DFT results

DD-PBE0 on HSE06 geometries gives Os incorporated on the Ga sublattice in β-gallium oxide (charge +1, spin 1, on the Ga site with 6 O at a mean 2.00 Å, about Cs symmetry, nucleus: Os with 6 O at 1.96 to 2.06 Å, part of the defect and with the most spin) (remark: transition-metal guests' couplings missed their lab check; much of the isotropic part may be the PAW potential's error; the PAW potential made test molecules' isotropic parts too large; the orbital term is left out, and may be large; the isotropic part lacks core polarization) an isotropic hyperfine interaction constant for the osmium-189 nucleus of -389 MHz.
r2SCAN ΔSCF on HSE06+D3(BJ) geometries predicts that a Mo atom (bonded to 5 S at 2.35 to 2.40 Å; 2.4 Å from the defect's centre; 3.0 Å into the monolayer MoS2 from the other interface) at an S vacancy (charge -1; spin moment 1 μB; 1.5 Å into the monolayer MoS2 from the interface) in a stack of 1L MoS2 covered by amorphous HfO2 (remark: atoms' shifts narrowly missed their lab check; one small model of the interface; the mean of any spin-split line) has a Mo 3d core-level binding-energy shift relative to the mean line inside the defect-free monolayer MoS2 of -0.84 eV.
LDA on r2SCAN+rVV10 geometries predicts that a shorted capacitor of wurtzite Al0.67Sc0.33N (0001) on Mo(110) and under Ti-ended TiN(111) (8 cation planes thick, ordered alloy with zigzag chains of the rarer cation, bcc Mo and rock-salt TiN strained to fit the film, abrupt single-domain model) (remark: not checked against measurements; the top electrode is strained by up to 5.6%) has a change in mean electron barrier of both interfaces on polarization reversal (Pup − P_down) of 0.33 eV and an areal energy difference ΔE/A (polarised up minus polarised down) of 0.95 J m⁻².
HISS predicts that interstitial H near the interface of pseudomorphic Ge on Si(001) (6.8 Å into the Si from interface 1, bonded to 2 Si at charge +1, bonded to 1 Si at charge -1) (remark: one site in one model; the same calculation in HSE06 missed its lab check) has a trap energy ET − EV for the +1/-1 transition, referenced to the Ge valence band of 0.03 eV.
rev-vdW-DF2 gives the reaction Hf(CH3)2Cp2* → Hf(cyclo[CCHCHCHCH])(CH3)2(Cp)* + H* on Si-terminated HfSi(210) (axes b < c < a) (remark: this method puts whole depositions too far uphill; an adsorbate's ring lies on the surface, and has nearly left its metal) a reaction energy E_rxn, non-interacting separate adsorbates of -0.54 eV.
HSE06 hybrid DFT predicts that a vacancy of O next to a vacancy of Y in cubic Y2O3 (space group Ia-3) (charge -2, spin 1/2, on the Y site with 6 O at a mean 2.28 Å, about C1 symmetry, nucleus: O with 4 Y at 2.28 to 2.30 Å, 4.58 Å from the atom with the most spin) has a ¹⁷O A_iso of -11.2 MHz, an axial component of the ¹⁷O hyperfine tensor, (A∥ − A_iso)/2 of -1.82 MHz, an eQV_zz/h at the ¹⁷O nucleus of -1.04 MHz, a η of 0.54, a spin-up minus spin-down electron count in the atom's Voronoi cell of 0.039 electrons and a s-projected spin magnetization within the atom's PAW sphere of 0.001 electrons.
r2SCAN meta-GGA predicts that Ga on Rh's site in RhSi (space group Pnma) has a partial charge on gallium from Bader analysis of 0.42 e, a magnetic moment on the Ga atom of 0 μ_B, a V_rel of 4.3 Å^3, a d_min(Ga-Si) of 2.49 Å and a d_min(Ga-Rh) of 2.70 Å.
DD-PBE0 on HSE06 geometries gives Al incorporated on the Ga sublattice paired with Ca incorporated on the Ga sublattice in wurtzite gallium nitride (space group No. 186) (charge 0, spin 1/2, about C1 symmetry, nucleus: Ga with 4 N at 1.93 to 1.95 Å, 3.38 Å from the atom with the most spin) (remark: the isotropic part lacks core polarization) a Fermi contact term for ⁶⁹Ga of -12.4 MHz and a dipolar hyperfine coupling T(⁶⁹Ga) (A∥ = A_iso + 2T) of 0.52 MHz.
one-shot HSE06 on r2SCAN+rVV10 orbitals and geometries gives a freestanding (110)-oriented rutile TiO2 (P42/mnm) film 6 cation layers thick (2×1 cell, bare, doped with 1 Zn for Ti and 1 O vacancy per 38 Å² cell, dopants in the outermost cation layer) (remark: the same calculation in r2SCAN+rVV10 missed its lab check) a segregation energy from the film center, negative if favorable of -0.252 eV per Zn.
TASK on r2SCAN geometries predicts that AlP:Se (F-43m, [Se] = 1.5×10²¹ cm⁻³, 6.25% of the P sublattice) (periodic array of neutral dopants, at the undoped r2SCAN lattice, no spin-orbit coupling) (remark: the same calculation in HSE06 missed its lab check) has a Fermi energy measured from the top of the valence band of 3.008 eV, an electron conductivity effective mass of 0.417 mₑ and a Drude plasma frequency of 2.24 eV.
HSE06 on r2SCAN+rVV10 geometries gives a free-standing (100) film of 6 cation layers cut from cubic (fluorite, Fm-3m) CeO2 (with 1 × (O replaced by 2 Cl) on each face per 29 Å² cell) (remark: not checked against measurements; the k-mesh can miss a band edge) an IP (average of both sides) of 8.79 eV, an electron affinity χ (two-surface average) of 6.30 eV and a theoretical band gap (counting any surface states) of 2.49 eV.
HSE06 hybrid DFT gives W incorporated on the Hf sublattice paired with interstitial H in baddeleyite-type hafnium oxide (charge +1, spin 1, about C1 symmetry, nucleus: W with 7 O at 2.01 to 2.19 Å, part of the defect and with the most spin) (remark: transition-metal guests' couplings missed their lab check; much of the isotropic part may be the PAW potential's error; the PAW potential made test molecules' isotropic parts too large; the orbital term is left out, and may be large; the isotropic part lacks core polarization; in a test radical the isotropic part was over 25% off the all-electron value) a ¹⁸³W A-tensor principal component with the smallest absolute value of -159 MHz, a principal ¹⁸³W hyperfine coupling constant (second largest in magnitude) of -180 MHz and a ¹⁸³W hyperfine coupling Azz (principal component with the largest absolute value) of -200 MHz.
DD-r2SCAN predicts that interstitial B in quartz (silica) (space group No. 154) (net spin 0 μB at charge +3 and 1 μB at charge +2) (remark: one charge is never the lowest (negative U); an unsure charge correction; such values missed their lab check) has a vertical photoionization energy for electron emission from charge state +2 of 9.32 eV and a vertical photoluminescence energy for hole capture at charge +2 of 1.26 eV.
rev-vdW-DF2 gives the reaction Ir(MeCp)* + O* → Ir(cyclo[C(CH2)CHCHCHCH])* + OH* on Ir(100) (remark: this method puts whole depositions too far uphill; an adsorbate's ring lies on the surface, and has nearly left its metal) a reaction energy E_rxn, non-interacting separate adsorbates of -0.56 eV.
rev-vdW-DF2 gives Al-precovered Rh(111) (11.4 Al per nm²) with adsorbed RhCl(PF3)2 (1.57 nm² cell) (remark: the surface itself rearranges; the layer rearranges into a lower form than its reference; an adsorbed state may be short-lived; it may split as it lands; the search may have missed a lower arrangement of the layer) an adsorbate net charge from Bader charge analysis of -2.16 e, a change in work function due to adsorption of 0.32 eV and a highest unscaled harmonic adsorbate frequency ω_max of 840 cm⁻¹.
r2SCAN meta-GGA predicts that Rh incorporated on the Al sublattice in luzonite Ga3AlAs4 (space group No. 215) (an ordered alloy) (remark: this charge state isn't settled) has a nearest-neighbour distance dNN of Rh (neighbour: As), charge 0 of 2.38 Å, a Δr(Rh) from the lattice site, q = 0 of 0.25 Å, a nearest-neighbour distance dNN of Rh (neighbour: As), charge -1 of 2.42 Å and a Δr(Rh) from the lattice site, q = -1 of 0.01 Å.
transition-state theory on r2SCAN+rVV10 with PBEsol's prefactor predicts that a single Co adatom on Mo(110) with Cr in a quarter of its top layer (remark: not checked against measurements; functionals disagree on its spin; the added element's arrangement is assumed; the prefactor is assumed, and may be tenfold off) has a Γex per path for adatom exchange with a surface atom at 25 °C of 5.7e-19 s⁻¹, a Γex per path for adatom exchange with a surface atom at 100 °C of 8.1e-13 s⁻¹, a Γex per path for adatom exchange with a surface atom at 250 °C of 8.3e-06 s⁻¹ and a Γex per path for adatom exchange with a surface atom at 400 °C of 0.063 s⁻¹.
LAK on r2SCAN geometries gives Mg-doped GaAlAs2 (P-4m2, 1.4×10²¹ cm⁻³, 12.5% of Al sites substituted) (ordered alloy, periodic array of neutral dopants, at the undoped r2SCAN lattice, no spin-orbit coupling) (remark: the same calculation in HSE06 missed its lab check) an absorption-edge blueshift of the pristine host in the rigid-band approximation (RBA) at equivalent hole doping of 0.330 eV, an optical effective mass of the undoped host at the same hole concentration in the rigid-band approximation of 0.526 mₑ and a ħω_p (unscreened, undoped host in the RBA, equal hole density) of 1.89 eV.
DD-PBE0 on HSE06 geometries gives Ca incorporated on the Al sublattice paired with Zn incorporated on the Al sublattice in w-aluminum nitride (charge -1, spin 1/2, about Cs symmetry, nucleus: Al with 4 N at 1.87 to 1.90 Å, 4.5 Å from the atom with the most spin, mean of 2 alike) (remark: rough, as it's sensitive to the k-mesh; the isotropic part lacks core polarization) an a_iso(²⁷Al) of 2.50 MHz and a b(²⁷Al) = (A∥ − A_iso)/2 of 1.25 MHz.
rev-vdW-DF2 predicts that the band of the torsion of CH3 bonded to N (4 modes per cell) at the reacting site after the step Ti(NMe2)4 → Ti(NMe2)3* + NMe2* on Ru(0001), with a quarter layer of O in hcp hollows (2×2) (1.0 nm² cell) (remark: not checked against measurements; the product may have lower forms) has a per-cell infrared absorption intensity for light polarized normal to the surface of 11 km/mol.
r2SCAN+rVV10//rev-vdW-DF2 gives the reaction CH2C(CH)O* → CHC(CH)O* + H* on Al/Ru-terminated RuAl(110) (remark: not checked against measurements; the slab's lower magnetic state isn't used) a reaction energy E_rxn, non-interacting separate adsorbates of 0.25 eV.
HSE06 at r2SCAN's lattice gives N incorporated on the O sublattice paired with an O monovacancy in rhombohedral lanthanum aluminate (charge +3, C1 symmetry) a d(N–O) at the defect of 1.578 Å.
PBEsol on r2SCAN+rVV10 geometries gives an MFM capacitor at V = 0 (film: Pca21 Hf0.5Zr0.5O2 (001), both electrodes: IrO2 (100) with O termination) (8 cation planes thick, ordered alloy, rutile IrO2 strained to fit the film, abrupt single-domain model, polarization counted from cubic fluorite, with 1/2 O removed and 1/2 F added for each outermost cation at its top interface) (remark: not checked against measurements; an electrode reconstructed) a change in mean electron barrier of both interfaces on polarization reversal (Pup − P_down) of 0.56 eV and an areal energy difference ΔE/A (polarised up minus polarised down) of 0.29 J m⁻².
r2SCAN+rVV10 gives hydroxyl-terminated monoclinic ZrO2(001) with 7.5 bridging OH/nm², loaded with 1.9 HF/nm² (1.07 nm² cell) an E_VBM − E_vac for the upper half of the slab of -6.96 eV and an E_LUMO − E_vac for the upper half of the slab of -2.64 eV.
r2SCAN meta-GGA gives an O atom (bonded to 2 In and 1 Ga; 2.99 Å from the defect) at an O vacancy (charge +2; the missing O was bonded to 3 In and 1 Ga; nearest metals Ga at 2.3 Å, In at 2.3 Å, In at 2.4 Å, In at 2.7 Å and Ga at 2.9 Å) in amorphous In-Ga-O with In:Ga = 1:2 (remark: such values missed their lab check; a learned potential made the glass) a ¹⁷O C_Q of 5.22 MHz and a quadrupole asymmetry parameter η of 0.12.
HSE06 hybrid DFT predicts that O vacancy with added S near the amorphous HfO2/amorphous In2O3 interface (2.4 Å into the amorphous In2O3 from interface 1) (remark: one site in one model; a metastable level; the glass itself may hold the carrier; the passivant doesn't stay bonded at the defect; includes a wider rearrangement of the stack; this method missed its lab check) has a (+5/+4) charge transition level above the a-In2O3 VBM of 1.36 eV.
rev-vdW-DF2//r2SCAN+rVV10 gives the reaction Ga(CH3)3(g) → Ga(CH3)2* + CH3* (dissociative adsorption; Ga(CH3)2 goes to the P atom and CH3 to the In atom) at two bonded surface atoms (bare In and bare P) on clean InP(111)A-2×2 (1.80 nm² cell) (remark: r2SCAN+rVV10 missed its lab check on barriers) a barrier height referenced to the adsorbed state of 0.21 eV, an ETS relative to separated reactants of -0.42 eV, a reverse barrier of 0.65 eV and an overall kinetic barrier (largest cumulative energy climb between any state and a later one) of 0.21 eV.
PBEsol ΔSCF on r2SCAN+rVV10 geometries gives an N atom (bonded to 2 C and Zr; one of 3 alike) of intact adsorbed Zr(NMe2)4 on (2×1)-reconstructed Si(100) surface with each dimer atom capped by one F (coverage 0.85 per nm²) (remark: not checked against measurements; at best metastable, as a reacted form is lower) a N 1s core-level shift relative to N bonded to 2 C and Zr in gas-phase Zr(NMe2)4 of 0.77 eV.
ωB97X-D3(BJ) gives the protolytic elimination of HCl from RuHCl3 + H2 to form RuH2Cl2 in the gas phase a bond length r(H–H) for the reacting bond of reactant 2 of 0.76 Å and a Mayer bond order for the H-H bond of the second reactant that undergoes reaction of 1.00.
DD-PBE0 on HSE06 geometries gives Be incorporated on the Si sublattice in 4H-silicon carbide (4H polytype, charge -1, spin 1/2, on the hexagonal site of Si, about Cs symmetry, nucleus: C with 1 Be at 1.83 Å and 3 Si at 1.85 to 1.86 Å, 3.21 Å from the atom with the most spin, mean of 2 alike) an isotropic ¹³C hyperfine coupling constant of 9.02 MHz, a ¹³C anisotropic hyperfine parameter b (A∥ = a + 2b) of 5.11 MHz and a spin-up minus spin-down electron count in the atom's Voronoi cell of 0.046 electrons.
TASK on r2SCAN geometries predicts that F-43m ZnTe containing 2.8×10²⁰ cm⁻³ of I_Te defects (1.56% of Te sites) (periodic array of neutral dopants, at the undoped r2SCAN+rVV10 lattice, no spin-orbit coupling) (remark: not checked against measurements) has a Fermi level relative to the conduction band minimum in the rigid-band model of the undoped host with the same number of electrons of 0.389 eV and a N(EF) of the undoped host with rigid bands filled to the same electron concentration of 2.8e+21 per eV per cm³.
r2SCAN-D4/SMD//B3LYP-D4 gives F⁻-mediated splitting of GaCl2(H2O)-NHGa(OH)2(H2O) (GaN model cluster) at its Ga–N bond under aqueous conditions (3 further explicit waters, etchant at 1 mol/L, a path on which the metal first binds the new group) (remark: this method missed its lab check; the change with temperature is unreliable; the metal has fewer neighbors than in many solids, so may react far more easily than its film; the metal may hold too few waters; ωB97M-V's barriers on metals are below measured ones; forms with a further bridge, which can be much lower, were left out) a lg(k/s⁻¹) per bond from Eyring theory at 80 °C and c(etchant) = 1 mol/L of 5.2.